Computed values

Within r²SCAN+rVV10, the etch step (*O)3Si(CH3) + HF(g) + HF(g) → (*O)3SiF + CH4(g) + HF(g) (HF replacing CH3, with a second HF as the proton's relay) on α-cristobalite SiO₂(101) surface with 4.9 Si-CH₃ groups per nm² (1.63 nm² surface cell) (remark: this method missed its lab check on barriers) is found to have an activation energy from the adsorbed state of 2.18 eV, a transition-state energy relative to the separated reactants of 1.21 eV and a ΔE‡_rev (adsorbed products → TS) of 3.30 eV. Within rev-vdW-DF2//r²SCAN+rVV10, Ta(NMe2)5 adsorbed on fluorinated rutile SnO2(110), with 4.7 terminal F and 4.7 bridging F per nm² (non-dissociative adsorption, θ = 0.78 nm⁻²) (remark: not checked against measurements; its spin isn't that in which it was relaxed; the gap nearly closes, so it's sensitive to the cell and method; depends on the slab's thickness) is found to have an adsorption energy E_ads (negative = exothermic) of -2.34 eV. A recoiling Al atom in AlF3 (α-AlF3 structure, bonded to 6 F, 176-atom cell at 0 K, kicked about 3° off [11-20], 38° from pointing at a bonded neighbour, on a line that passes 0.2 Å from the Al atom 4.8 Å ahead, one trajectory after a recoil of 61.6 eV) was studied in r²SCAN molecular dynamics, where its kinetic energy of the primary knock-on atom at 36.44 fs equals 3.47 eV, its kinetic energy of the primary knock-on atom at 53.77 fs equals 0.35 eV, its kinetic energy of the primary knock-on atom at 81.64 fs equals 1.06 eV, its kinetic energy of the primary knock-on atom at 121.73 fs equals 0.12 eV, its kinetic energy of the primary knock-on atom at 180.29 fs equals 0.04 eV and its kinetic energy of the primary knock-on atom at 272.61 fs equals 0.33 eV. Within rev-vdW-DF2, Ru(PhEt)(chd) adsorbed on Ru(10-15) precovered with 5.9 NH per nm² (1.69 nm² cell, PhEt: ethylbenzene, chd: 1,3-cyclohexadiene) (remark: a bond is so stretched that an adsorbate may be little more than its pieces; the layer rearranges into a higher form than its reference, and a lower one may exist; an adsorbate's ring lies on the surface, and has nearly left its metal; it may split as it lands; the search may have missed a lower arrangement of the layer) is found to have an adsorbate net charge from Bader charge analysis of -0.81 e, an adsorbate-induced work function change of -0.32 eV and a wavenumber of the stiffest harmonic adsorbate mode of 3079 cm^-1. the gas-phase transition state for the protolysis RuOF₄ + HN(CH₃)₂ → RuO(N(CH₃)₂)F₃ + HF (along the singlet reaction coordinate) was studied in ωB97X-D3(BJ), where its breaking ruthenium–fluorine bond distance equals 2.27 Å, its Ru-F Mayer bond order (breaking bond) equals 0.38, its breaking hydrogen–nitrogen bond distance equals 1.32 Å, its H-N Mayer bond order (breaking bond) equals 0.37, its r(Ru–N) for the bond being formed equals 2.01 Å and its Mayer bond index for the forming Ru-N bond equals 0.82. Within PW6B95-D3(BJ)//ωB97X-D3(BJ), the gas-phase formation of TaBrF₄ and HBr from TaBr₂F₃ and HF by protonolysis (remark: the same calculation in ωB97M-V missed its lab check on activation energies) is found to have an enthalpy of the singlet transition state relative to the separated reactants at 298 K of -8.4 kJ/mol. Within LAK ΔSCF on r²SCAN geometries, an O atom (of a hydroxyl; neighbours Zn at 1.99 Å (which has 4 O), Zn at 2.02 Å (5 O), Zn at 2.08 Å (4 O); H at 0.985 Å; 0.99 Å from the defect) at interstitial H (charge -1; as a hydroxyl; nearest metals In at 2.2 Å, Zn at 2.3 Å, Zn at 2.3 Å, Zn at 2.5 Å and Zn at 2.8 Å) in amorphous In-Zn oxide (In:Zn = 1:1) (remark: a learned potential made the glass; it may ionize in a larger cell; metals trap two of the electrons, and in HSE06 such forms are almost never as stable as charge +1; without the cell's charged background, about 0.2 eV higher per unit of positive charge) is found to have an O 1s BE shift vs. mean O BE of the defect-free film of 1.62 eV. a regular O atom near the interface of Al2O3 on As-terminated In0.5Ga0.5As(001) (1.5 Å into the amorphous Al2O3 from interface 1, the upper As-terminated (001) face of In0.5Ga0.5As against Al2O3, total charge +1, reaction: H in a bond of the channel → H on the interface's O) was studied in HISS (remark: one path at one site in one model; an end point may not be fully relaxed; the path dips below its start; the reactants have a lower arrangement; not checked against measurements), where its energy of reaction (final minus initial state) equals -0.47 eV. Within rev-vdW-DF2, SiBr₃CH₃* on Si-terminated Mo₅Si₃(110) (remark: an adsorbed state has a lower form, perhaps behind a barrier) is found to have a C-H bond length of the adsorbed species of 1.10 Å, a C-Si bond length of the adsorbed species of 1.86 Å and a Si-Br bond length of the adsorbed species of 2.23 Å. Within G0W0@ωB97X-D3(BJ)//ωB97X-D3(BJ), gaseous Ni(CO)2(py) (name: dicarbonyl(pyridine)nickel) (remark: not checked against measurements) is found to have an electron binding energy of occupied level 1, numbered downward from the highest with degenerate levels taken together of 6.9 eV, an electron binding energy of occupied level 2, numbered downward from the highest with degenerate levels taken together of 7.1 eV, an electron binding energy of occupied level 3, numbered downward from the highest with degenerate levels taken together of 7.2 eV, an electron binding energy of occupied level 4, numbered downward from the highest with degenerate levels taken together of 7.5 eV, an electron binding energy of occupied level 5, numbered downward from the highest with degenerate levels taken together of 10.4 eV and an electron binding energy of occupied level 6, numbered downward from the highest with degenerate levels taken together of 11.3 eV. the aqueous oxidation of the Si-Si bond of SiH(OSiH3)(SiH3)-SiH3 (a cluster model of silicon's native oxide) by H2O2 with F⁻ (3 additional explicit water molecules, 1 M preassociated etchant, stepwise oxidation) was studied in ωB97M-V/SMD//B3LYP-D4 (remark: this method missed its lab check), where its ΔEel(separated reactants → reactant complex) equals -43.5 kJ/mol, its relative electronic energy of TS1 (Si–O formation and H transfer, separated reactants set to zero) equals -5.7 kJ/mol, its Eel(adduct intermediate) − Eel(separated reactants) equals -7.3 kJ/mol, its ΔE_TS2 vs. isolated reactants, Si-O formation + Si-Si scission + O-O scission + H transfer equals 29.3 kJ/mol and its electronic energy of the exit-channel complex relative to the separated-reactant asymptote equals -582.8 kJ/mol. water-induced In–O bond scission in aqueous In(OH)F(H₂O)-OIn(OH)₂(H₂O) (a molecular model of In₂O₃) (microsolvated by 3 additional waters, hydrolysis in pure water) was studied in ωB97M-V/C-PCM//B3LYP-D4 (remark: this method missed its lab check; the change with temperature is unreliable; the metal has fewer neighbors than in many solids, so may react far more easily than its film; the metal may hold too few waters; ωB97M-V's barriers on metals are below measured ones; forms with a further bridge, which can be much lower, were left out), where its base-10 logarithm of the per-bond Eyring rate (s⁻¹) in neat water at 80 °C equals 6.9 and its base-10 logarithm of the per-bond Eyring rate (s⁻¹) in neat water at 160 °C equals 7.9. the Os monomer on monolayer WSe₂ was studied in DFT-PBEsol (remark: the same calculation in r2SCAN+rVV10 missed its lab check on metal adatoms; the adatom is metastable, as it's lower once it enters or rearranges the surface), where its energy change on adsorbing an isolated atom on the surface (negative if bound) equals -3.010 eV. Within RPBE//r²SCAN+rVV10, the reaction O-H* + AlMe3 → O-AlMe2* + CH4 (first ligand exchange) on TiN(111) with a complete O monolayer in place of the next N and H on 33% of the O sites (0.93 nm² surface cell) (remark: not checked against measurements) is found to have a reactant adsorption energy (negative if bound) of -0.37 eV, a reaction energy from separated reactants to separated products of -1.30 eV, an E_rxn at the most stable site found (separated products vs. separated reactants) of -1.62 eV, a reaction energy from separated reactants to adsorbed products, before desorption of -1.08 eV and a desorption energy of the gas-phase product of -0.22 eV. H bound to the Hf vacancy in hexagonal hafnium diboride (HfB₂) in P6/mmm (H coordinated by 1 B) was studied in DFT (r2SCAN), where its Bader charge on H equals -0.42 e and its volume of the H atom's Bader basin equals 4.5 Å^3. substitutional N on an O site near the amorphous HfO₂/amorphous InGaZn₄O₇ interface (distance to interface 2 = 0.8 Å, in a-InGaZn₄O₇, nearest neighbors 1 × Hf, 1 × In, 2 × Zn) was studied in TASK (remark: one site in one model; the glass itself may hold the carrier; includes a wider rearrangement of the stack; not converged with the cell's size; the same calculation in HSE06 missed its lab check), where its thermodynamic charge-state transition energy (+5/+4) measured from the valence band top of amorphous InGaZn₄O₇ equals 0.47 eV. An O atom (bonded to 1 In and 2 Ga; 2.50 Å from the defect) at interstitial H (charge -1; as H on metal; nearest metals Ga at 1.6 Å, Ga at 2.2 Å, Ga at 2.6 Å, In at 2.8 Å and Ga at 3.1 Å) in amorphous oxide of In and Ga in the atomic ratio 1:2 was studied in DFT (r2SCAN) (remark: such values missed their lab check; a learned potential made the glass; usually not the lowest form at this charge), where its ¹⁷O C_Q equals 6.33 MHz and its ηQ equals 0.24. Within r²SCAN-D4//ωB97X-D3(BJ), the gas-phase dissociation VCl3(OSiMe3) → VCl2(OSiMe3) + Cl (remark: not checked against measurements) is found to have a bond dissociation energy D_0 of 3.57 eV. Within BEEF-vdW on rescaled rev-vdW-DF2 geometries, Ta in place of one Co atom in the top plane of the ferromagnetic Co(0001) surface (remark: the same calculation in rev-vdW-DF2 missed its lab check on pure metals) is found to have a Ta_Co defect formation energy (μ_Ta from solid Ta, μ_Co from ferromagnetic bulk Co) of 0.25 eV and an energy of segregation from the corresponding site 4.0 Å deep to this site (negative if favorable) of 0.10 eV. Within DFT (r2SCAN), interstitial B near the interface of HfO2/SiO2 on Si(001) (model 2) (0.0 Å into the amorphous SiO2 from interface 3, the second interface of SiO2 with HfO2, bonded to 2 O at charge +3, bonded to 2 Hf + 1 O at charge -1, Fermi level at the VBM of Si, against α-rhombohedral B) (remark: one site in one model; includes a wider rearrangement of the stack; not converged with the cell's size; its depth differs with its charge; not checked against measurements) is found to have an E^f (q = +3) of 2.45 eV. Within binary-encounter-Bethe (BEB) theory on Hartree-Fock orbitals with an ωB97M-V threshold, gaseous RuMe2 (name: dimethylruthenium) (remark: not checked against measurements) is found to have a σ_ion (total, electron impact, 8 eV) of 0.0822 Å², a σ_ion (total, electron impact, 10 eV) of 0.658 Å², a σ_ion (total, electron impact, 12 eV) of 1.43 Å² and a σ_ion (total, electron impact, 15 eV) of 2.99 Å². Within DD-RSH-CAM, an interstitial Mg atom in tetragonal GaAlSb₂ in P4̄m2 (chemically ordered alloy) (remark: a further charge may be stable; a lower state may be missing; this method missed its lab check) is found to have a q_max (stable charge states) of 2 e. Within HSE06 on r²SCAN geometries, a Zn atom (bonded to 3 O; to 4 O without the defect; 2.44 Å from the defect) at an O vacancy holding one H (charge +1; as H on metal; the missing O was bonded to 1 Ga and 2 Zn; nearest metals Ga at 1.8 Å, Zn at 1.9 Å, Zn at 2.4 Å, Zn at 3.3 Å and Zn at 3.4 Å) in amorphous oxide of Ga and Zn in the atomic ratio 1:2 (remark: such values missed their lab check; a learned potential made the glass) is found to have a nuclear quadrupole coupling constant C_Q of ⁶⁷Zn of 57.9 MHz. the aqueous cleavage of the Si-N bond of Si(OSi(OH)3)(OH)2-NHSiH3 (a cluster model of nitride with silica on it) by HO2⁻ (keeping its O-O bond) (associative attack at 1 molar etchant, with 3 more water molecules included explicitly) was studied in B3LYP-D4/C-PCM (remark: this method missed its lab check; ωB97M-V's Si-N barriers are far below those from measured etch rates), where its free energy difference at 25 °C between the two points that fix the ωB97M-V barrier (upper minus lower) equals 61.6 kJ/mol.